{"formula": "monoclinic hafnium oxide", "sg": "#14", "case": "Mo interstitial, charge +1, spin 1/2, about C1 symmetry, nucleus: Hf with 7 O at 2.10 to 2.26 Å, 2.85 Å from the atom with the most spin", "xc": "DD-PBE0 on HSE06 geometries", "remark": "hardly checked against measurements for such a metal; the isotropic part lacks core polarization", "Hf-177 isotropic HFCC [MHz]": -4.62, "¹⁷⁷Hf dipolar HFC A_dip (A∥ = A_iso + 2A_dip) [MHz]": 0.26}